We ran r²SCAN with spin–orbit coupling on K2PbCu(NO2)6 (space group Fmmm) and found that its orbital moments (spins along [1 0.01 0], Cu) is 0.017 μB and its orbital moments (spins along [−0.01 1 0], Cu) is 0.024 μB.